Computed values

1. MgCdZn2O4 [Pm]: DFT-PBE formation energy per atom -1.41 eV atom⁻¹
2. Pb<sub>2</sub>SnTiO<sub>6</sub> [Pmm2]: DFT (LDA) formation energy per atom -2.24 eV atom⁻¹
3. La2ScAlO6 [Fm-3m]: DFT-PBE (remark: doubtful: it includes the strain energy of another functional's geometry) formation energy per atom -3.42 eV atom⁻¹
4. InGa3O6 [Cm]: SCAN (remark: doubtful: it includes the strain energy of another functional's geometry) formation energy per atom -1.94 eV atom⁻¹
5. ScAg<sub>2</sub>Cd [Fm-3m]: PET-MAD-S 1.6 (machine-learned potential) formation energy per atom -0.25 eV atom⁻¹
6. Li<sub>3</sub>Ni<sub>4</sub>NbO<sub>8</sub> [C2/m], ferromagnetically ordered: TPSS (remark: doubtful: it includes the strain energy of another functional's geometry) formation energy per atom -1.50 eV atom⁻¹
7. Sn<sub>6</sub>S<sub>3</sub>SeTe<sub>2</sub> [C2/m]: DFT-r2SCAN formation energy per atom -0.34 eV atom⁻¹
8. NiMn [P-6m2]: rev-vdW-DF2 (remark: not the ground state; doubtful) formation energy per atom 0.05 eV atom⁻¹
9. NaAgB<sub>2</sub>Se<sub>4</sub> [I422]: PBE+D3(BJ) (remark: doubtful: it includes the strain energy of another functional's geometry) formation energy per atom -0.24 eV atom⁻¹
10. Cd4HgSe5 [P63mc]: MACE-MPA-0+D3(BJ) (machine-learned potential) formation energy per atom -0.50 eV atom⁻¹
11. ordered W<sub>0.5</sub>Mo<sub>0.5</sub>S<sub>1.5</sub>Se<sub>0.5</sub> [Pm]: LAK (remark: doubtful: it includes the strain energy of another functional's geometry) formation energy per atom -0.80 eV atom⁻¹
12. ordered GeS<sub>0.5</sub>Se<sub>0.5</sub> [R-3m]: LAK (remark: doubtful: it includes the strain energy of another functional's geometry) formation energy per atom -0.04 eV atom⁻¹
13. ordered W<sub>0.5</sub>Mo<sub>0.5</sub>Se<sub>1.5</sub>S<sub>0.5</sub> [P3m1]: DFT-PBEsol (remark: doubtful: it includes the strain energy of another functional's geometry) formation energy per atom -0.68 eV atom⁻¹
14. HfMoCN [R3m]: TPSS (remark: doubtful: it includes the strain energy of another functional's geometry) formation energy per atom -0.83 eV atom⁻¹
15. TaNb<sub>2</sub>Si<sub>6</sub> [C222]: optB88-vdW (remark: doubtful: it includes the strain energy of another functional's geometry) formation energy per atom -0.40 eV atom⁻¹
16. dinickel germanide [P6<sub>3</sub>/mmc]: DFT-r2SCAN formation energy per atom -0.25 eV atom⁻¹; vs experiment: Ni2Ge (Pnma): formation enthalpy = -26.3 kcal/mol, or -0.38 eV/atom (298 K)
17. WVSe<sub>2</sub>Te<sub>2</sub> [P-6m2]: DFT (LDA) (remark: doubtful: it includes the strain energy of another functional's geometry) formation energy per atom -0.41 eV atom⁻¹
18. ZrSi<sub>5</sub>N<sub>8</sub> [I-4]: DFT-PBE formation energy per atom -0.92 eV atom⁻¹
19. PdNi<sub>3</sub>GeSi [Pmma]: DFT-PBE formation energy per atom -0.37 eV atom⁻¹
20. zinc-blende ZnS: DFT-PBE (remark: doubtful: it includes the strain energy of another functional's geometry) formation energy per atom -0.81 eV atom⁻¹; vs experiment: formation enthalpy = -206 kJ/mol (sphalerite, 298 K)
21. lutetium tantalate [P-4m2]: WC (remark: doubtful: it includes the strain energy of another functional's geometry) formation energy per atom -3.23 eV atom⁻¹
22. In<sub>2</sub>Ga<sub>3</sub>AlSb<sub>6</sub> [Cm]: DFT-PBE formation energy per atom -0.13 eV atom⁻¹
23. ordered InGa<sub>0.5</sub>Al<sub>0.5</sub>S<sub>3</sub> [Cm]: DFT-PBEsol formation energy per atom -0.69 eV atom⁻¹
24. HfTi<sub>3</sub>C<sub>3</sub>N [R3m]: DFT-PBEsol formation energy per atom -1.20 eV atom⁻¹
25. Pt3Au [Cmmm]: revPBE (remark: doubtful: it includes the strain energy of another functional's geometry) formation energy per atom 0.08 eV atom⁻¹
26. ordered GaSe<sub>0.75</sub>S<sub>0.25</sub> [P3m1]: PBE+D3(BJ) formation energy per atom -0.59 eV atom⁻¹
27. ordered Sc<sub>0.5</sub>Ga<sub>0.5</sub>N [P3m1]: PET-OMAD-S+D3(BJ) (machine-learned potential) formation energy per atom -1.21 eV atom⁻¹
28. CaCu<sub>5</sub> [P6/mmm]: WC (remark: doubtful: it includes the strain energy of another functional's geometry) formation energy per atom -0.12 eV atom⁻¹
29. ilmenite-type zinc metagermanate [R-3]: DFT-r2SCAN formation energy per atom -1.76 eV atom⁻¹
30. Hf<sub>2</sub>Zr<sub>5</sub>CN<sub>6</sub> [Cm]: DFT-PBEsol formation energy per atom -1.85 eV atom⁻¹
31. YSc<sub>5</sub>N<sub>6</sub> [P2/m]: DFT-PBE (remark: doubtful: it includes the strain energy of another functional's geometry) formation energy per atom -1.84 eV atom⁻¹
32. L12 MnPd<sub>3</sub> [Pm-3m]: DFT (LDA) (remark: doubtful: it includes the strain energy of another functional's geometry) formation energy per atom -0.03 eV atom⁻¹